Ti₂Ra₃O₇ [I4/mmm] was studied in HSE06, where its calculated minimum vertical gap between the valence and conduction bands equals 3.25 eV, its calculated SOC-corrected band gap equals 3.05 eV and its calculated minimum direct band gap with spin-orbit coupling equals 3.05 eV. Within r²SCAN, CrFe7Al4 [P-3m1] is found to have an avg. Bader vol. (Cr) of 11.6 Å³, an avg. Bader vol. (Fe) of 14.8 Å³ and an avg. Bader vol. (Al) of 8.0 Å³. Within r²SCAN, Zn₂FeMn [Cmmm] is found to have a Mn 3d partial density of states at the Fermi level per eV per Mn atom of 0.76, a Fe 3d partial density of states at the Fermi level per eV per Fe atom of 0.83 and a Zn 3d partial density of states at the Fermi level per eV per Zn atom of 0.012. Mo₂TiS₄ [C2/m] was studied in r²SCAN, where its nearest-neighbour Mo–S distance equals 2.36 Å and its nearest-neighbour Ti–S distance equals 2.49 Å. Zn₃NiSr [Cmcm] was studied in r²SCAN, where its L* equals 80, its color coordinate a* equals 1, its b* value equals 2 and its C* value in CIELAB color space equals 2. Within r²SCAN, FeHfB₂ [Pnma] is found to have a saturation magnetisation μ_0M_s of 0.50 T and a spin polarisation P(EF) of -28 %. Within r²SCAN+rVV10, C₂H₁₂FeN₁₀O₆ [P1̄] is found to have a L* of 40, a color coordinate a* of 1, a b* value of -14 and a C* value in CIELAB color space of 14. OsNa₄O₅ [I4] was studied in r²SCAN, where its nearest-neighbour Os–O distance equals 1.88 Å and its nearest-neighbour Na–O distance equals 2.29 Å.